DFT results

crystal & symmetry & case & functional & remark & result \\
\hline
reaction Ru(PhEt)(chd)* → Ru(cyclo[C(CH2CH2)CHCHCHCHCH])(chd)* + H* on Ru(10-15) & - & PhEt: ethylbenzene, chd: 1,3-cyclohexadiene & harmonic transition-state theory on rev-vdW-DF2 & this method missed its lab check on barriers; a bond is so stretched that an adsorbate may be little more than its pieces; an adsorbate's ring lies on the surface, and has nearly left its metal & log10 of the rate constant of the forward reaction in s⁻¹ at 200 °C 8.1; log10 of the rate constant of the forward reaction in s⁻¹ at 300 °C 8.9; log10 of the rate constant of the forward reaction in s⁻¹ at 400 °C 9.4 \\
non-crystalline Ga-Zn oxide of metal composition Ga:Zn = 2:1 & - & O atom (bonded to 3 Ga; 2.54 Å from the defect) at interstitial H (charge +1; as a hydroxyl; nearest metals Zn at 2.3 Å, Ga at 2.4 Å, Zn at 2.8 Å, Ga at 3.0 Å and Ga at 3.1 Å) & HSE06 on r2SCAN geometries & such values missed their lab check; a learned potential made the glass & ¹⁷O quadrupolar coupling constant C_Q 6.01 MHz \\
reaction IrF6* → IrF5* + F* on Si-terminated IrSi(011) (axes b < a < c) precovered with 7.6 CH3 per nm² & - & in-plane cell area 1.57 nm² & r2SCAN+rVV10//rev-vdW-DF2 & the same calculation in rev-vdW-DF2 missed its lab check on clean surfaces' barriers; the layer rearranges into a higher form than its reference, and a lower one may exist; any barrier to entering the layer is left out & TS energy vs. gas-phase reactant -3.32 eV \\
Ga_i near the a-Al$_2$O$_3$/a-InGa$_3$Zn$_2$O$_8$ interface & - & 1.3 Å into the amorphous InGa3Zn2O8 from interface 1, bonded to 4 O at charge +3, bonded to 1 Ga + 3 O at charge +1 & HSE06 hybrid DFT & one site in one model; the defect moves or rebonds away from this site & total spin magnetic moment (q = +3) 0.00 Bohr magnetons; shortest bond distance from the Ga atom, to a neighbouring O, charge state +3 1.808 Å; intrinsic atomic orbital (IAO) partial charge of Ga in charge state +3 1.17 e \\
non-crystalline Ga-Zn oxide of metal composition Ga:Zn = 5:1 & - & O atom (bonded to 2 Ga and 1 Zn; 3.53 Å from the defect) at an O vacancy holding one H (charge -1; as H on metal; the missing O was bonded to 2 Ga and 1 Zn; nearest metals Ga at 1.6 Å, Ga at 1.6 Å, Zn at 2.3 Å, Ga at 2.9 Å and Ga at 3.1 Å) & r2SCAN meta-GGA & not checked against measurements; a learned potential made the glass; metals trap two of the electrons; without the cell's charged background, about 0.2 eV higher per unit of positive charge; with the core hole its sign may differ & initial-state O 1s binding energy relative to the average for oxygen in the defect-free film -0.66 eV; initial-state contribution to the O 1s binding energy shift, referenced to the same atom with no defect present -0.37 eV \\
zinc-blende GaAs & #216 & manganese at an interstitial site, q = +2, S = 5/2, without phonon–carrier scattering, n$_{def}$ = 1×10²⁰ cm⁻³ & HSE06 (partly with r2SCAN force constants) + T-matrix and Boltzmann transport & the same calculation in r2SCAN missed its lab check on dopants that give free carriers; the defect's scattering is probably a little low; leaves out scattering by the defect's spin or reorientation & lattice thermal conductivity at 300 K with defect scattering from force-constant changes only (defect mass neglected) 33.9 W/m·K \\
reaction Ni(EtCp)2(g) + 28 O3(g) → Ni(s) + 14 CO2(g) + 9 H2(g) + 28 O2(g) & - & - & optB88-vdW//rev-vdW-DF2 & this method missed its lab check, putting depositions too far uphill & E$_{elec}$(products) − E$_{elec}$(reactants) -93.81 eV; Δ$_r$G at 200 °C, p$_i$ = 1 bar for every gas -109.00 eV; Δ$_r$G at 300 °C, p$_i$ = 1 bar for every gas -111.94 eV; Δ$_r$G at 400 °C, p$_i$ = 1 bar for every gas -114.84 eV \\
ordered Hf$_{0.5}$Zr$_{0.5}$O$_2$ & #7 & pair made of substitutional lanthanum on the hafnium site and substitutional tantalum on the hafnium site, polar orthorhombic phase, Hf and Zr in alternate (001) planes, charge -1, spin 1/2, about C1 symmetry, nucleus: Ta with 7 O at 1.97 to 2.32 Å, part of the defect and with the most spin & PBEsol on HSE06 geometries & transition-metal guests' couplings missed their lab check; the orbital term is left out, and may be large; the isotropic part lacks core polarization & ¹⁸¹Ta anisotropic hyperfine parameter b (A∥ = a + 2b) -61.0 MHz \\
Ge wet-etch step modeled by Ge-Ge cleavage of the Ge(OH)F$_2$-GeH$_3$ cluster with F⁻(aq) & - & microsolvated by 3 extra waters, 1 mol/L etchant, associative route, not the most favorable path found & ωB97M-V/SMD//B3LYP-D4 & this method missed its lab check; the vibrations don't confirm a saddle; ωB97M-V's barriers for Ge and SiGe are far above those from measured etch rates & Gibbs free energy barrier at 25 °C (largest rise from the reactants or any preceding minimum) 140.7 kJ/mol \\
Si(OH)$_3$-GeH$_3$ + H2O + H$_3$PO$_4$ (aq), TS3 of Si-Ge hydrolysis, SiGe cluster model & - & 3 further explicit waters, etchant at 1 mol/L, associative path; at this point: 2 H transfers & ωB97M-V/SMD//B3LYP-D4 & - & q$_{IAO}$(central Si) 1.94 e; charge of the departing Ge atom in the intrinsic atomic orbital basis -0.15 e \\
net reaction WF$_6$ (gas) + 3 H$_2$O (gas) ⟶ W (solid) + 3/2 O$_2$ (gas) + 6 HF (gas) & - & - & RPBE//rev-vdW-DF2 & this method missed its lab check, putting depositions too far uphill & E$_{elec}$(products) − E$_{elec}$(reactants) 9.56 eV; Δ$_r$G at 200 °C, p$_i$ = 1 bar for every gas 7.05 eV; Δ$_r$G at 300 °C, p$_i$ = 1 bar for every gas 6.57 eV; Δ$_r$G at 400 °C, p$_i$ = 1 bar for every gas 6.08 eV \\
amorphous indium gallium zinc oxide with an atomic ratio of In:Ga:Zn = 2:3:1 & - & O atom (neighbours In at 2.08 Å (which has 4 O), In at 2.10 Å (6 O), In at 2.15 Å (5 O); 2.6 Å from the defect) at an O vacancy holding two H (charge 0; as two H on metals; the missing O was bonded to 2 In and 2 Ga; nearest metals Ga at 2.2 Å, In at 2.3 Å, In at 2.4 Å, Ga at 2.5 Å and In at 3.4 Å) & r2SCAN ΔSCF & not checked against measurements; a learned potential made the glass & O 1s core-level shift (CLS) from the mean O binding energy in the pristine film -1.12 eV \\
loss of H⁺ and H$_2$O from the neutral complex [Sr(C$_6$H$_6$O$_7$)(H$_2$O)$_6$] to form [Sr(C$_6$H$_5$O$_7$)(H$_2$O)$_5$]⁻ in water & - & ligand, in any protonation state: citrate & LC-ωPBE-D3(BJ)/SMD//B3LYP-D4 with no outer waters and a literature proton hydration energy & the same calculation in ωB97M-V/SMD missed its lab check; the method's mean absolute error on like measurements is 4.1 log units & acid dissociation constant (pKa) at 25 °C 5.6 \\
wurtzite ZnO(0001) slab between two CoAl(110) contacts held at equal potential & - & 8 cation planes thick, CsCl-type CoAl strained to fit the film, single domain, planes counted from the interface that the polarization points away from & r2SCAN+rVV10 & not checked against measurements; an interface reacted & cation–anion polar displacement along the film normal in cation plane 7 0.65 Å; cation–anion polar displacement along the film normal in cation plane 8 0.72 Å \\
Si on C's site near the interface of nitrided SiO2 on the polar faces of 4H-SiC & - & 0.7 Å into the 4H-SiC from interface 1, the Si face, (0001), of 4H-SiC against nitrided SiO2, at a site bonded to 4 Si & HSE06 hybrid DFT & one site in one model; includes a wider rearrangement of the stack; this method missed its lab check & E(+1/0) − E$_V$, with E$_V$ of amorphous SiO$_2$ 3.90 eV; E$_{CBM}$(a-SiO$_2$) − ε(+1/0) 3.57 eV \\
amorphous indium gallium zinc oxide with an atomic ratio of In:Ga:Zn = 2:1:1 & - & Ga atom (bonded to 5 O; 3.94 Å from the defect) at an O vacancy (charge 0; the missing O was bonded to 2 In, 1 Ga and 1 Zn; nearest metals Ga at 2.2 Å, Zn at 2.2 Å, In at 2.3 Å, In at 2.6 Å and In at 3.0 Å) & r2SCAN meta-GGA & such values missed their lab check; a learned potential made the glass; includes a lasting rearrangement of the glass & quadrupole interaction constant C_Q of the ⁷¹Ga nucleus 9.7 MHz; η (EFG) 0.45 \\
reaction Mo(CH2CHCH2)Cp(CO)2* → Mo(CH2CCH2)Cp(CO)2* + H* on Mo(321) precovered with 1.8 CH2CHCH2 per nm² & - & in-plane cell area 1.67 nm² & harmonic transition-state theory on rev-vdW-DF2 & this method missed its lab check on clean surfaces' barriers; the layer rearranges into a higher form than its reference, and a lower one may exist; an adsorbate's ring lies on the surface, and has nearly left its metal; the search may have missed a lower arrangement of the layer; may be too fast, as any rise to the separated fragments isn't counted & log10 of the rate constant of the forward reaction in s⁻¹ at 200 °C 4.1; log10 of the rate constant of the forward reaction in s⁻¹ at 300 °C 5.8; log10 of the rate constant of the forward reaction in s⁻¹ at 400 °C 7.0 \\
interstitial O near the interfaces of the Hf$_{0.5}$Zr$_{0.5}$O$_2$/SiO$_2$ stack on Si(001) & - & 0.1 Å into the amorphous Hf0.5Zr0.5O2 from interface 2, the first interface of SiO2 with Hf0.5Zr0.5O2, bonded to 1 Si + 2 Zr at charge 0, bonded to 1 Si + 2 Zr at charge -2, Fermi level at the VBM of Si, against O2 molecules & HISS & one site in one model; the defect moves or rebonds away from this site; its depth differs with its charge; not checked against measurements & E$_{form}$(q = -2) -1.76 eV \\
SiI$_3$OCH(CH$_3$)$_2$* → SiI$_2$OCH(CH$_3$)$_2$* + I* on Si/Ti-terminated Ti$_5$Si$_3$(0001) & - & - & r2SCAN+rVV10//rev-vdW-DF2 & the same calculation in rev-vdW-DF2 missed its lab check; run without spin, with rev-vdW-DF2's change with spin added; the program warned about an electronic state; it probably has a faster way to split & TS energy vs. gas-phase reactant -3.20 eV \\
non-crystalline In-Zn oxide of metal composition In:Zn = 2:1 & - & Zn atom (bonded to 3 O and 1 H; to 4 O without the defect; 1.82 Å from the defect) at interstitial H (charge -1; as H on metal; nearest metals In at 1.7 Å, Zn at 1.8 Å, In at 2.1 Å, In at 3.3 Å and In at 3.4 Å) & r2SCAN meta-GGA & not checked against measurements; a learned potential made the glass; usually not the lowest form at this charge; without the cell's charged background, about 0.2 eV higher per unit of positive charge; with the core hole its sign may differ & initial-state Zn 1s binding energy relative to the average for zinc in the defect-free film 0.59 eV; initial-state contribution to the Zn 1s binding energy shift, referenced to the same atom with no defect present -0.03 eV \\
bare h-La$_2$O$_3$(0001) & - & F atom (bonded to 3 La of the surface) of reacted ClF3 (split into ClF (on La) and 2 × F (on La)), adsorbate coverage of 0.83 per nm² & r2SCAN ΔSCF on r2SCAN+rVV10 geometries & its lab check passed, but had no case like this; other products may be lower; a little less sure, as it converged slowly & F 1s binding energy (referenced to the vacuum level of the adsorbate-free surface, calibrated to one measured line) 688.11 eV \\
splitting of surface-bound SiH$_3$Cl into surface-bound SiH$_3$ and one chlorine adatom on the Si termination of C54-TiSi$_2$(111) precovered with CH$_3$CH(CH$_3$)O at an areal density of 4.4 nm⁻² & - & in-plane cell area 1.36 nm² & rev-vdW-DF2 & this method missed its lab check on clean surfaces' barriers; the layer has a lower arrangement that the search missed; the saddle has no imaginary mode on a rigid slab; the surface itself rearranges; counts from the reactant's rearranged layer; the top may be too high, as its layer is in a higher form than the reactant's; the search may have missed a lower arrangement of the layer; further bonds break past the saddle & TS energy vs. gas-phase reactant 0.61 eV; transition-state destabilization relative to the clean surface, both energies referenced to the gas (positive = less stable) 0.68 eV \\
β-Ga$_2$O$_3$ & #12 & aluminum at an interstitial site, defect charge +3, concentration 1e20 cm⁻³, carrier-phonon scattering not included & HSE06 (partly with r2SCAN force constants) + T-matrix and Boltzmann transport & the same calculation in r2SCAN missed its lab check on dopants that give free carriers; the defect's scattering is probably a little low & mean defect scattering rate of 1.5 THz phonons 27 ns⁻¹; mean defect scattering rate of 2 THz phonons 120 ns⁻¹; mean defect scattering rate of 3 THz phonons 240 ns⁻¹; mean defect scattering rate of 4 THz phonons 180 ns⁻¹; mean defect scattering rate of 6 THz phonons 180 ns⁻¹ \\
cubic Y$_2$O$_3$ & #206 & pair made of substitutional aluminum on the yttrium site and a vacant oxygen site, lowest formation energy configuration for each q & DD-r2SCAN & not checked against measurements & relaxation volume (charge state +2, electron reservoir at the VBM) -12.4 Å3; V$_{rel}$ (q = +2, E$_F$ = CBM) -3.1 Å3; (dE_f/dε_∥)_min over orientations, (001) biaxial strain, tension positive, q = +2, E$_F$ = E$_{VBM}$ 116 meV/%; upper bound over defect orientations of the formation energy change per unit tensile biaxial strain in the (001) plane, charge +2, Fermi level at VBM 127 meV/%; rate of change of the formation energy with uniaxial-stress tensile strain along [110], q = +2, Fermi energy at the valence band edge, lowest value over orientations 6 meV/%; strain coefficient of the formation energy (tension positive) for uniaxial loading along [110] with free lateral relaxation, most positive over orientations, charge +2, Fermi level at E$_V$ 97 meV/% \\